Computed values

With r2SCAN, we obtain for orthorhombic La2Pd3Si (Fmmm) a mean Bader charge (La) of 1.60 e, a mean Bader charge (Pd) of -1.02 e and a mean Bader charge (Si) of -0.14 e.